Computed values

Within SG4, the point defect Al_{Ge} in BaAu3Ge (C2/m) (on 1 of 6 sublattice sites) (remark: doubtful: it includes the strain energy of another functional's geometry) is found to have a substitution energy of -0.21 eV.

Mg substituting for Ga (site 1 of 2) in γ-GaSe (R3m) (1 in 14) was studied in rVV10, where its substitution energy equals -0.17 eV.

The point defect Hf_{Ti} in beta-dialuminium titanium pentaoxide (on 1 of 6 sublattice sites) was studied in LDA (remark: doubtful: it includes the strain energy of another functional's geometry), where its substitution energy equals -0.86 eV.

Within r²SCAN, the point defect Si_{Ge} in ScNi9Ge2 (P4/mmm) (on 1 of 8 sublattice sites) is found to have a substitution energy of -0.74 eV.

Within PBEsol, Bi substituting for Te in Cu2CdGeSe3Te (Cm) (1 in 4) (remark: doubtful) is found to have a substitution energy of 1.19 eV.

Within SevenNet-0 (machine-learned potential), Ga substituting for In in La3Ir8In (R3m) (1 in 4) is found to have a substitution energy of 0.24 eV.

Within r²SCAN, the point defect Ge_{Fe} in FePt2Ni (P4/mmm) (on 1 of 8 sublattice sites) is found to have a substitution energy of 0.11 eV.

Within HSE06, the point defect Se_{S} in stannous sulfide (P2_1/m) (on 1 of 16 sublattice sites) (remark: doubtful: it includes the strain energy of another functional's geometry) is found to have a substitution energy of 0.04 eV.